Computed values

gaseous Cu(hfac)2(NHMe2), hfac: hexafluoroacetylacetonato / ωB97M-V//PBE0-D3(BJ) / spin multiplicity 2S+1 of the electronic ground state 2
gaseous Ru(C2Me2)(CO)4, C2Me2: 2-butyne / ωB97M-V//PBE0-D3(BJ) / spin multiplicity 2S+1 of the electronic ground state 1
gaseous MnF2⁻, anion of: manganese difluoride / ωB97M-V//ωB97X-D3(BJ) / lowest-energy spin multiplicity 5
gaseous InMe(OH2), name: aqua(methyl)indium / ωB97M-V//ωB97X-D3(BJ) / lowest-energy spin multiplicity 1
gaseous CoBr2 / ωB97M-V//PBE0-D3(BJ) / spin multiplicity 2S+1 of the electronic ground state 4
gaseous WF2(OH), name: difluoro(hydroxo)tungsten / ωB97M-V//ωB97X-D3(BJ) (remark: a ground state's spin is unsure) / lowest-energy spin multiplicity 4
gaseous OsO2Cl2, name: dichlorodioxoosmium / ωB97M-V//ωB97X-D3(BJ) / lowest-energy spin multiplicity 1
gaseous GaFBr⁺, cation of: bromofluorogallium / ωB97M-V//ωB97X-D3(BJ) / lowest-energy spin multiplicity 1
gaseous OsCl⁻, anion of: osmium monochloride / ωB97M-V//ωB97X-D3(BJ) / lowest-energy spin multiplicity 5
gaseous Ag(MeCp)⁺, rearranged, cation of: (methylcyclopentadienyl)silver / ωB97M-V//ωB97X-D3(BJ) / lowest-energy spin multiplicity 2
gaseous As(O)H2⁺, cation of: dihydridooxoarsenic / ωB97M-V//ωB97X-D3(BJ) / lowest-energy spin multiplicity 1
gaseous Ir(O)H, name: hydridooxoiridium / ωB97M-V//ωB97X-D3(BJ) / lowest-energy spin multiplicity 3
gaseous ScCl, name: scandium monochloride / ωB97M-V//ωB97X-D3(BJ) (remark: a ground state's spin is unsure; spin-contaminated) / lowest-energy spin multiplicity 1
gaseous SbCl⁻, anion of: antimony monochloride / ωB97M-V//ωB97X-D3(BJ) / lowest-energy spin multiplicity 2
gaseous Mo(SiH3)Cl4 / ωB97M-V//ωB97X-D3(BJ) / 2S+1 (ground state) 2
gaseous Fe(OH)(Me-amd)⁻, rearranged, anion of: (N,N'-dimethylacetamidinato)(hydroxo)iron / ωB97M-V//ωB97X-D3(BJ) / lowest-energy spin multiplicity 4